r2SCAN predicts that cubic Sr2NiMoO6 (strontium nickel molybdate) in #225 has a net magnetic moment μ of 0.20 μB/atom.
PBEsol gives tetragonal Ba2FeNbO6 (BFN) in #123 (ε_biax = -2% in the (110) plane) (remark: not the ground state) a net magnetic moment μ of 0.37 μB/atom.
r2SCAN predicts that GaVO4 in P3121 has a net magnetic moment μ of 0.00 μB/atom.
rev-vdW-DF2 predicts that rhombohedral NiPSe3 (nickel phosphorus triselenide) in #148 (remark: not the ground state) has a net magnetic moment μ of 0.15 μB/atom.